Calculated properties

compound; system; theory; remark; result
pristine Ru(0001); "surface Ru atom (bonded to 9 Ru, and to Br of the adsorbate; level with the adsorbate-free surface's top heavy atom; one of 6 alike) beside reacted Br2 (split into 2 × Br (on Ru)), adsorbate coverage of 0.99 per nm²"; r²SCAN ΔSCF on r²SCAN+rVV10 geometries; other products may be lower; "core-level Ru 3d5/2 binding energy (from the Fermi level, calibrated to one measured line) 279.68 eV; core-level Ru 3d5/2 binding-energy shift (relative to the substrate's own line) -0.32 eV; initial-state part of the Ru 3d5/2 shift (relative to the substrate's own line) -0.26 eV; final-state (screening) part of the Ru 3d5/2 shift (relative to the substrate's own line) -0.06 eV"
bare RuAl(110) surface; "surface Ru atom (bonded to 6 Al and 4 Ru, and to 2 C and Co of the adsorbate; 0.2 Å above the adsorbate-free surface's top heavy atom) beside intact adsorbed dicobalt hexacarbonyl tert-butylacetylene, adsorbate coverage of 1.00 per nm²"; r²SCAN ΔSCF on r²SCAN+rVV10 geometries; "its lab check passed, but had no case like this; its calibration, in a metal, may not carry over; at best metastable, as a reacted form is lower"; core-level Ru 3d5/2 binding energy (from the Fermi level, calibrated to one measured line) 279.32 eV